* Cu₃SbTe₄ in No. 31: r2SCAN+D3(BJ)-ATM atomic volume 27.4 Å3/atom